Calculated properties

K2TlPuF6 (P2_1/c) was studied in r2SCAN+U, where its size of the spin moment per plutonium atom with spin-orbit interaction included equals 4.22 μB and its net spin magnetisation including spin-orbit coupling equals 4.86 μB per formula unit.